First-principles data

HSE06 gives GaAl3As2PSb (space group Cm, no. 8) a volume of 23.8 Å³/atom.
rigid-ion Morse (force field) gives Ca4TiSiO8 (space group Cmmm, no. 65) a volume of 11.7 Å³/atom.